First-principles data

cubic Zn₄SeS₃ [P4̄3m], Sb dopant on a Zn site, an ordered alloy; r²SCAN with HSE06 band edges; most positive stable charge state: 2 e; q_min (lowest stable charge state): -1 e
normal spinel MgAl₂O₄, Sn dopant on an Al site; r²SCAN with HSE06 band edges (remark: this method missed its lab check); most positive stable charge state: 1 e; q_min (lowest stable charge state): -1 e
cristobalite-like GeSe2 [I-42d], Sc on Ge's site; HSE (remark: not checked against measurements); most positive stable charge state: 1 e; q_min (lowest stable charge state): -1 e
gamma-InSe, interstitial Mn; r²SCAN+rVV10 with HSE06 band edges (remark: a lower state may be missing); most positive stable charge state: 2 e; q_min (lowest stable charge state): 0.00 e
AlSb [F-43m], K on Al's site; r²SCAN+rVV10 with HSE06 band edges; most positive stable charge state: 0.00 e; q_min (lowest stable charge state): -2 e
cubic ZnS, interstitial O; DD-RSH-CAM (remark: a lower state may be missing; this method missed its lab check); most positive stable charge state: 1 e; q_min (lowest stable charge state): -2 e
cubic Ga₇AlAs₈ [F4̄3m], C dopant on an As site, an ordered alloy, on the 16e site with 1 Al + 3 Ga neighbours at a mean 2.45 Å; r²SCAN with HSE06 band edges (remark: this method missed its lab check); most positive stable charge state: 0.00 e; q_min (lowest stable charge state): -1 e
Y₃Al₅O₁₂ garnet, interstitial Au; r²SCAN with HSE06 band edges (remark: a lower state may be missing; a charge may not be stable; the carriers may be the host's own; a further charge may be stable); most positive stable charge state: 5 e
zircon-type HfSiO₄, interstitial Pt; r²SCAN with HSE06 band edges (remark: a further charge may be stable; a lower state may be missing); most positive stable charge state: 4 e; q_min (lowest stable charge state): -4 e
InAlP2 [P-4m2], interstitial B; HSE (remark: a lower state may be missing; this method missed its lab check); most positive stable charge state: 3 e
rock-salt PbSe [Fm3̄m], Li dopant on a Pb site; r²SCAN+rVV10 with HSE06 band edges (remark: this method missed its lab check); most positive stable charge state: 0.00 e; q_min (lowest stable charge state): -1 e
monoclinic Al₇BN₈ [Cm], interstitial Ar, an ordered alloy; HSE (remark: the carriers may be the host's own; a lower state may be missing; a charge may not be stable; this method missed its lab check); most positive stable charge state: 4 e
tetragonal Al₂SbAs [P4̄m2], C dopant on an Al site, an ordered alloy; r²SCAN+rVV10 with HSE06 band edges (remark: this method missed its lab check); most positive stable charge state: 1 e; q_min (lowest stable charge state): -1 e
α-quartz GeO₂ [P3₁21], Ag dopant on a Ge site; r²SCAN with HSE06 band edges (remark: a further charge may be stable); most positive stable charge state: 3 e; q_min (lowest stable charge state): -3 e
rhombohedral YOF [R-3m], interstitial Cr; r²SCAN with HSE06 band edges (remark: a lower state may be missing; a charge may not be stable; a further charge may be stable; the carriers may be the host's own); most positive stable charge state: 5 e
cubic Al₄Sb₃As [P4̄3m], Bi dopant on an Al site, an ordered alloy; r²SCAN+rVV10 with HSE06 band edges (remark: a charge may not be stable); most positive stable charge state: 2 e